Q: What does r2SCAN+rVV10 give for tetraisopropoxohafnium adsorbed on bare Co(0001) slab (1.47 nm² surface unit cell)?
A: The shortest Hf–Co distance between the molecule and the surface (Hf in the molecule, Co in the surface) is 2.56 angstrom, the shortest O–Co distance between the molecule and the surface (O in the molecule, Co in the surface) is 2.10 angstrom, the adsorption-induced elongation of the molecule's longest-stretched Hf-O bond is 14 % and the net QTAIM (Bader) charge of the adsorbed species is -0.18 e.